DFT results

[DD-RSH-CAM] wurtzite BeO (P63mc), cobalt dopant on a beryllium site (CoBe): Co–O nearest-neighbour bond length for charge -1 = 1.94 Å, displacement of Co from the lattice site in charge state -1 = 0.08 Å, Co–O nearest-neighbour bond length for charge -2 = 1.95 Å, displacement of Co from the lattice site in charge state -2 = 0.21 Å, Co–O nearest-neighbour bond length for charge -3 = 2.00 Å, displacement of Co from the lattice site in charge state -3 = 0.26 Å
[DFT-HSE06] MgO, cobalt interstitial (Co_i): Co–O nearest-neighbour bond length for charge +3 = 1.74 Å, Co–O nearest-neighbour bond length for charge +2 = 1.82 Å, Co–O nearest-neighbour bond length for charge +1 = 1.73 Å, Co–O nearest-neighbour bond length for charge 0 = 1.79 Å, Co–O nearest-neighbour bond length for charge -1 = 1.85 Å
[DD-RSH-CAM] HfO2 (Pca21), cobalt interstitial (Co_i) (remark: this charge state isn't settled): Co–O nearest-neighbour bond length for charge +5 = 1.80 Å, Co–O nearest-neighbour bond length for charge +4 = 1.83 Å, Co–O nearest-neighbour bond length for charge +3 = 1.83 Å, Co–O nearest-neighbour bond length for charge +2 = 1.90 Å, Co–O nearest-neighbour bond length for charge +1 = 1.95 Å, Co–O nearest-neighbour bond length for charge 0 = 1.95 Å